Compound	Symmetry	System	Theory	Remark	Result
monoclinic hafnia	P2₁/c, monoclinic	Zr(Hf)-W(Hf) pair	HSE06 hybrid DFT	some electrons of W_Hf–Zr_Hf(-3) may be the host's own; some electrons of W_Hf(-3) may be the host's own	binding energy (positive if they attract) (Fermi level at the conduction band's bottom) 0.07 eV
diamond-cubic germanium	Fd3̄m, cubic	V(Ge)-S(Ge) pair	HSE06 hybrid DFT	-	binding energy (positive if they attract) (Fermi level at the valence band's top) 1.80 eV; binding energy (positive if they attract) (Fermi level at mid-gap) 2.31 eV; binding energy (positive if they attract) (Fermi level at the conduction band's bottom) 2.09 eV; binding energy (positive if they attract) (between neutral defects) 2.53 eV
beta-gallium(III) oxide	-	Si(Ga)-C(O) pair	PBE0	C_O–Si_Ga(+5) may not be converged	binding energy (positive if they attract) (C_O(+4) + Si_Ga(+1) → C_O–Si_Ga(+5)) -0.90 eV
wurtzite aluminum nitride	-	Y(Al)-Ca(Al) pair	PBE0	-	binding energy (positive if they attract) (Ca_Al(+1) + Y_Al(0) → Ca_Al–Y_Al(+1)) 0.03 eV; binding energy (positive if they attract) (Ca_Al(0) + Y_Al(0) → Ca_Al–Y_Al(0)) -0.05 eV; binding energy (positive if they attract) (Ca_Al(-1) + Y_Al(0) → Ca_Al–Y_Al(-1)) -0.10 eV
monoclinic ZrO2	P21/c	N on O's site next to Nb on Zr's site	HSE06 hybrid DFT	-	binding energy (positive if they attract) (N_O(+2) + Nb_Zr(+1) → N_O–Nb_Zr(+3)) -0.24 eV; binding energy (positive if they attract) (N_O(-1) + Nb_Zr(+1) → N_O–Nb_Zr(0)) 0.60 eV; binding energy (positive if they attract) (N_O(-1) + Nb_Zr(0) → N_O–Nb_Zr(-1)) 0.15 eV; binding energy (positive if they attract) (N_O(-1) + Nb_Zr(-1) → N_O–Nb_Zr(-2)) -0.21 eV
zinc-blende aluminum arsenide	F4̄3m, cubic	Te(As)-O(As) pair	HSE06 hybrid DFT	the host may rearrange around O_As–Te_As(0)	binding energy (positive if they attract) (Fermi level at mid-gap) 0.11 eV; binding energy (positive if they attract) (Fermi level at the conduction band's bottom) 0.87 eV; binding energy (positive if they attract) (between neutral defects) 1.53 eV
cubic boron nitride	-	V(N)-C(B) pair	r2SCAN meta-GGA	C_B–v_N can rearrange into a lower defect; v_N can rearrange into a lower defect	binding energy (positive if they attract) (C_B(+1) + v_N(+1) → C_B–v_N(+2)) 0.02 eV; binding energy (positive if they attract) (C_B(+1) + v_N(0) → C_B–v_N(+1)) 2.04 eV; binding energy (positive if they attract) (C_B(+1) + v_N(-1) → C_B–v_N(0)) 2.97 eV
4H-silicon carbide	P6₃mc, hexagonal	V(Si)-Ti(Si) pair	r2SCAN meta-GGA	Ti_Si–v_Si(0) can rearrange into a lower defect; Ti_Si–v_Si can rearrange into a lower defect; v_Si can rearrange into a lower defect	binding energy (positive if they attract) (Ti_Si(0) + v_Si(0) → Ti_Si–v_Si(0)) -0.04 eV
α-aluminum oxide	R3̄c, rhombohedral	Hf(Al)-Hf(Al) pair	HSE06 hybrid DFT	some electrons of Hf_Al–Hf_Al(-3) may be the host's own; some electrons of Hf_Al(-2) may be the host's own	binding energy (positive if they attract) (Hf_Al(-2) + Hf_Al(-1) → Hf_Al–Hf_Al(-3)) 1.95 eV
InGaZnO4	P2/m	Zn on Ga's site next to a vacancy of In, an ordered alloy	r2SCAN meta-GGA	Zn_Ga–v_In can rearrange into a lower defect	binding energy (positive if they attract) (Zn_Ga(-1) + v_In(-2) → Zn_Ga–v_In(-3)) -0.48 eV
α-quartz SiO2	P3221	Mg on Si's site next to P on Si's site	HSE06 hybrid DFT	-	binding energy (positive if they attract) (Fermi level at mid-gap) 2.74 eV
β-silicon nitride	P6₃/m, hexagonal	Mg(Si)-Ge(Si) pair	PBE0	Ge_Si–Mg_Si(-2) is lower with its parts further apart	binding energy (positive if they attract) (Ge_Si(0) + Mg_Si(-2) → Ge_Si–Mg_Si(-2)) -0.11 eV
diamond cubic silicon	-	Cᵢ-Bi(Si) pair	HSE06 hybrid DFT	-	binding energy (positive if they attract) (Fermi level at the valence band's top) 0.11 eV; binding energy (positive if they attract) (Fermi level at mid-gap) 0.44 eV
wurtzite zinc oxide	-	Si(Zn)-Cl(O) pair	HSE06 hybrid DFT	-	binding energy (positive if they attract) (Fermi level at the valence band's top) -1.40 eV; binding energy (positive if they attract) (Fermi level at mid-gap) -1.40 eV; binding energy (positive if they attract) (Fermi level at the conduction band's bottom) -1.40 eV; binding energy (positive if they attract) (between neutral defects) -1.40 eV
wurtzite gallium nitride	P6₃mc, hexagonal	Nᵢ-Al(Ga) pair	r2SCAN meta-GGA	-	binding energy (positive if they attract) (Al_Ga(0) + N_i(+3) → Al_Ga–N_i(+3)) 0.18 eV; binding energy (positive if they attract) (Al_Ga(0) + N_i(+2) → Al_Ga–N_i(+2)) -0.01 eV; binding energy (positive if they attract) (Al_Ga(0) + N_i(+1) → Al_Ga–N_i(+1)) 0.07 eV; binding energy (positive if they attract) (Al_Ga(0) + N_i(0) → Al_Ga–N_i(0)) 0.15 eV; binding energy (positive if they attract) (Al_Ga(0) + N_i(-1) → Al_Ga–N_i(-1)) 0.33 eV
monoclinic ordered Hf₀.₅Zr₀.₅O₂	Pc, monoclinic	Si(Hf)-Si(Hf) pair, ordered alloy	HSE06 hybrid DFT	-	binding energy (positive if they attract) (Si_Hf(0) + Si_Hf(+1) → Si_Hf–Si_Hf(+1)) 1.04 eV; binding energy (positive if they attract) (Si_Hf(0) + Si_Hf(0) → Si_Hf–Si_Hf(0)) 0.84 eV
bixbyite In2O3	Ia-3	C on O's site next to Ti on In's site	HSE06 hybrid DFT	C_O–Ti_In(+7) has rearranged away from the named sites; the host may rearrange around C_O–Ti_In(+7); C_O–Ti_In(+7) may not be converged; C_O(+6) may not be converged	binding energy (positive if they attract) (C_O(+6) + Ti_In(+1) → C_O–Ti_In(+7)) -1.03 eV
hexagonal lanthana	P3̄m1, trigonal	N(O)-Al(La) pair	HSE06 hybrid DFT	the host may rearrange around N_O(+2)	binding energy (positive if they attract) (Al_La(0) + N_O(+2) → Al_La–N_O(+2)) 0.94 eV